Simulation summary

Calculations on the product complex (PC) for the ligand exchange TiCl4(g) + Al(C2H5)3(g) → Ti(C2H5)Cl3(g) + Al(C2H5)2Cl(g) (singlet spin state) with ωB97X-D3(BJ) yield an Al-Cl bond distance (bond that forms during the reaction) of 2.27 Å and a bond order (Mayer) of the Al–Cl bond formed on going from reactants to products of 0.63.
With ωB97X-D3(BJ), we obtain for an intermediate of the gas-phase ligand exchange MoOCl3 + AlI3 → MoOCl2I + AlClI2 (doublet, with both the old and the new bonds) an Al-Cl bond distance (bond that forms during the reaction) of 2.24 Å and a bond order (Mayer) of the Al–Cl bond formed on going from reactants to products of 0.71.
Calculations on the TS for the homogeneous vapor-phase exchange of ligands that converts SiCl4 and Al(CH3)3 into SiCl3CH3 and Al(CH3)2Cl (singlet PES) with ωB97X-D3(BJ) yield a forming Al–Cl bond length of 2.35 Å and a Mayer bond order of the developing aluminum–chlorine bond of 0.47.
Calculations on gaseous AlCl2Br (name: bromodichloroaluminium) with ωB97X-D3(BJ) yield an Al(center)–Cl(ligand) distance of 2.067 Å, a r(Al-Br) of 2.217 Å, an angle subtended at Al by Br and Cl of 120 ° and a θ(Cl–Al–Cl) of 120 °.
Calculations on an intermediate species in the vapor-phase ligand exchange of CuCl with AlH3 producing CuH and AlH2Cl (spin singlet, new bonds made and old ones not yet broken, off-path) with ωB97X-D3(BJ) yield an Al-Cl bond distance (bond that forms during the reaction) of 2.32 Å and a bond order (Mayer) of the Al–Cl bond formed on going from reactants to products of 0.62.
With ωB97X-D3(BJ), we obtain for the TS for the homogeneous vapor-phase exchange of ligands that converts NbCl5 and AlH3 into NbHCl4 and AlH2Cl (S = 0 pathway, step 2 of 2) an Al-Cl bond distance (bond that forms during the reaction) of 2.21 Å and a bond order (Mayer) of the Al–Cl bond formed on going from reactants to products of 0.76.
With ωB97X-D3(BJ), we obtain for the gas-phase protolysis AlH(CH3)2 + HCl → AlH(CH3)Cl + CH4 a distance between the newly bonded Al and Cl atoms in the first product of 2.10 Å, an Al–Cl Mayer bond order in the first product (new bond) of 1.16, a q_Al (Hirshfeld, product 1) of 0.55 e, a r_H–C (new bond in product 2) of 1.10 Å and a H–C Mayer bond order in the second product (new bond) of 1.00.
Calculations on the product complex (PC) for the ligand exchange WCl6(g) + Al(CH3)3(g) → W(CH3)Cl5(g) + Al(CH3)2Cl(g) (singlet spin state) with ωB97X-D3(BJ) yield an Al-Cl bond distance (bond that forms during the reaction) of 2.16 Å and a bond order (Mayer) of the Al–Cl bond formed on going from reactants to products of 1.00.
With ωB97X-D3(BJ), we obtain for gaseous AlCl(NH2)2⁺ (doublet, cation of: diamidochloroaluminium) a r(Al-Cl) of 2.034 Å, a minimum center–ligand bond length r(Al–N) of 1.732 Å, a longest Al–N distance from the central atom to a ligand of 1.937 Å, a smallest chlorine–aluminum–nitrogen angle of 111 °, a maximum Cl-Al-N angle of 141 ° and a θ(N–Al–N) of 108 °.
With ωB97X-D3(BJ), we obtain for gaseous AlCl2(NH2) (name: amidodichloroaluminium) an Al(center)–Cl(ligand) distance of 2.080 Å, a r(Al-N) of 1.750 Å, a θ(Cl–Al–Cl) of 119 ° and an angle subtended at Al by Cl and N of 120 °.
With ωB97X-D3(BJ), we obtain for an intermediate species in the vapor-phase ligand exchange of AlCl3 with Al(C2H5)3 producing Al(C2H5)Cl2 and Al(C2H5)2Cl (spin singlet, original and newly formed bonds coexisting) a scissile Al–Cl bond distance of 2.25 Å, a Mayer bond order for the aluminum–chlorine bond that undergoes cleavage in the reaction of 0.70, a scissile Al–C bond distance of 2.22 Å, a Mayer bond order for the aluminum–carbon bond that undergoes cleavage in the reaction of 0.50, an Al-C bond distance (bond that forms during the reaction) of 2.05 Å and a bond order (Mayer) of the Al–C bond formed on going from reactants to products of 0.74.
With ωB97X-D3(BJ), we obtain for the association complex formed by ScCl3 and AlH(CH3)2 in the gas phase before they exchange ligands to yield ScHCl2 and Al(CH3)2Cl (singlet spin state) an Al-Cl bond distance (bond that forms during the reaction) of 2.34 Å and a bond order (Mayer) of the Al–Cl bond formed on going from reactants to products of 0.53.
With ωB97X-D3(BJ), we obtain for gaseous AlCl2(AsH3) (name: (arsine)dichloroaluminium) an Al(center)–Cl(ligand) distance of 2.137 Å, a r(Al-As) of 2.588 Å, a smallest arsenic–aluminum–chlorine angle of 94 °, a maximum As-Al-Cl angle of 95 ° and a θ(Cl–Al–Cl) of 115 °.
Calculations on the TS for the homogeneous vapor-phase exchange of ligands that converts GeCl4 and Al(C2H5)3 into GeCl3CH2CH3 and Al(C2H5)2Cl (singlet PES) with ωB97X-D3(BJ) yield a forming Al–Cl bond length of 2.37 Å and a Mayer bond order of the developing aluminum–chlorine bond of 0.49.
With ωB97X-D3(BJ), we obtain for gaseous AlCl(OMe)⁺ (singlet, cation of: chloro(methoxo)aluminium) a r(Al-Cl) of 1.998 Å, a r(Al-O) of 1.586 Å and an angle subtended at Al by Cl and O of 180 °.
With ωB97X-D3(BJ), we obtain for an intermediate species in the vapor-phase ligand exchange of ZrCl4 with AlH(CH3)2 producing ZrHCl3 and Al(CH3)2Cl (spin singlet, original and newly formed bonds coexisting) an Al-Cl bond distance (bond that forms during the reaction) of 2.24 Å and a bond order (Mayer) of the Al–Cl bond formed on going from reactants to products of 0.73.
With ωB97X-D3(BJ), we obtain for the TS for the homogeneous vapor-phase exchange of ligands that converts SiH2Cl2 and AlI3 into SiH2ClI and AlClI2 (singlet PES) a forming Al–Cl bond length of 2.26 Å and a Mayer bond order of the developing aluminum–chlorine bond of 0.69.
Calculations on gaseous AlCl3(CO) (name: carbonyltrichloroaluminium) with ωB97X-D3(BJ) yield an Al(center)–Cl(ligand) distance of 2.089 Å, a r(Al-C) of 2.207 Å, an angle subtended at Al by C and Cl of 97 ° and a θ(Cl–Al–Cl) of 118 °.
Calculations on the product complex (PC) for the ligand exchange WO2Cl2(g) + AlI3(g) → WO2ClI(g) + AlClI2(g) (singlet spin state) with ωB97X-D3(BJ) yield an Al-Cl bond distance (bond that forms during the reaction) of 2.20 Å and a bond order (Mayer) of the Al–Cl bond formed on going from reactants to products of 0.81.
Calculations on gaseous AlCl(OiPr)2 with PBE0-D3(BJ) yield an Al-L bond length (L bound through Cl) of 2.088 Å, an Al-L bond length (L bound through O) of 1.673 Å, a partial charge on the central Al from IAO population analysis of 1.30 e and a Bader charge of the central Al atom of 2.48 e.
Calculations on Al(CH3)2Cl + SiH3N(CH3)2 → Al(N(CH3)2)(CH3)2 + SiH3Cl (ligand exchange, gas phase) with ωB97X-D3(BJ) yield a distance between the Al and Cl atoms of the reacting bond in the first reactant of 2.11 Å, a Mayer bond order (MBO) of the reactive Al–Cl bond in the first reactant of 1.14, a Hirshfeld charge of Al in the first reactant of 0.58 e, a reacting Si-N bond distance in reactant 2 of 1.72 Å, a MBO of the reacting Si–N bond in reactant 2 of 1.11 and a Hirshfeld charge of the silicon atom in the second reactant of 0.34 e.
With ωB97X-D3(BJ), we obtain for the gas-phase silylation AlCl3 + Si2H6 → Al(SiH3)Cl2 + SiH3Cl a distance between the Al and Cl atoms of the reacting bond in the first reactant of 2.07 Å, a Mayer bond order (MBO) of the reactive Al–Cl bond in the first reactant of 1.27, a Hirshfeld charge of Al in the first reactant of 0.54 e, a d(Si–Si) of the reacting bond in the second reactant of 2.33 Å, a second-reactant Si–Si Mayer bond order for the bond that reacts of 0.95 and a q_Hirshfeld(Si) at the reaction site in reactant 2 of 0.2 e.
Calculations on gaseous AlCl(NH2)⁺ (singlet, cation of: amidochloroaluminium) with ωB97X-D3(BJ) yield a r(Al-Cl) of 1.999 Å, a r(Al-N) of 1.708 Å and an angle subtended at Al by Cl and N of 180 °.
Calculations on the association complex formed by BCl3 and Al(C2H5)3 in the gas phase before they exchange ligands to yield BCl2CH2CH3 and Al(C2H5)2Cl (singlet spin state) with ωB97X-D3(BJ) yield an Al-Cl bond distance (bond that forms during the reaction) of 2.73 Å and a bond order (Mayer) of the Al–Cl bond formed on going from reactants to products of 0.20.
With ωB97X-D3(BJ), we obtain for the TS for the homogeneous vapor-phase exchange of ligands that converts RhCl(CO)2 and AlH3 into RhH(CO)2 and AlH2Cl (S = 0 pathway, step 2 of 2) an Al-Cl bond distance (bond that forms during the reaction) of 2.20 Å and a bond order (Mayer) of the Al–Cl bond formed on going from reactants to products of 0.84.
Calculations on the exchange reaction AlF3(g) + TiCl4(g) → AlClF2(g) + TiCl3F(g) with ωB97X-D3(BJ) yield a distance between the newly bonded Al and Cl atoms in the first product of 2.06 Å, an Al–Cl Mayer bond order in the first product (new bond) of 1.27, a q_Al (Hirshfeld, product 1) of 0.75 e, a r_Ti–F (new bond in product 2) of 1.73 Å, a Ti–F Mayer bond order in the second product (new bond) of 1.03 and a charge on the titanium centre in the second product by Hirshfeld partitioning of 0.52 e.
With ωB97X-D3(BJ), we obtain for the product complex (PC) for the ligand exchange MoOCl4(g) + AlI3(g) → MoOCl3I(g) + AlClI2(g) (singlet spin state) an Al-Cl bond distance (bond that forms during the reaction) of 2.19 Å and a bond order (Mayer) of the Al–Cl bond formed on going from reactants to products of 0.81.
Calculations on gaseous AlCl2(SH) with PBE0-D3(BJ) yield an Al-L bond length (L bound through Cl) of 2.079 Å, an Al-L bond length (L bound through S) of 2.157 Å, a partial charge on the central Al from IAO population analysis of 0.95 e and a Bader charge of the central Al atom of 2.35 e.
Calculations on the product complex of the gas-phase ligand exchange RhCl(CO)2 + Al(N(CH3)2)3 → Rh(N(CH3)2)(CO)2 + Al(N(CH3)2)2Cl (singlet spin state) with ωB97X-D3(BJ) yield an Al-Cl bond distance (bond that forms during the reaction) of 2.15 Å and a bond order (Mayer) of the Al–Cl bond formed on going from reactants to products of 1.12.
With ωB97X-D3(BJ), we obtain for the association complex formed by WOCl4 and AlH(CH3)2 in the gas phase before they exchange ligands to yield WH(O)Cl3 and Al(CH3)2Cl (singlet spin state) an Al-Cl bond distance (bond that forms during the reaction) of 3.55 Å and a bond order (Mayer) of the Al–Cl bond formed on going from reactants to products of 0.00.
Calculations on the AlCl2 + HCl abstraction channel of the gas-phase H + AlCl3 reaction with ωB97X-D3(BJ) yield a distance between the Al and Cl atoms of the reacting bond in the first reactant of 2.07 Å, a Mayer bond order (MBO) of the reactive Al–Cl bond in the first reactant of 1.27 and a Hirshfeld charge of Al in the first reactant of 0.54 e.
With ωB97X-D3(BJ), we obtain for the gas-phase ligand exchange AlCl3 + Zn(C2H5)2 → Al(C2H5)Cl2 + Zn(C2H5)Cl a distance between the Al and Cl atoms of the reacting bond in the first reactant of 2.07 Å, a Mayer bond order (MBO) of the reactive Al–Cl bond in the first reactant of 1.27, a Hirshfeld charge of Al in the first reactant of 0.54 e, a reacting Zn-C bond distance in reactant 2 of 1.96 Å, a MBO of the reacting Zn–C bond in reactant 2 of 0.97 and a Hirshfeld charge of the zinc atom in the second reactant of 0.48 e.